With HSE06, we obtain for monoclinic YPaPu<sub>2</sub>N<sub>4</sub> in #10 a calculated electronic band gap of 0.0 eV.
With HSE06, we obtain for BaCu2SnSeS3 in P1 a calculated electronic band gap of 2.0 eV. In experiments on BaCu2SnSeS3 (P31), the band gap is 1.8 eV.